DFT results

Ba2HfO4 [I4/mmm, no. 139]; r²SCAN, of the electrons alone, at long wavelengths; birefringence magnitude: 0.026; refractive index: 2.018
RaCaDy4O8 [Pmc21]; PBE0, of the electrons alone, at long wavelengths; birefringence magnitude: 0.036; refractive index: 1.948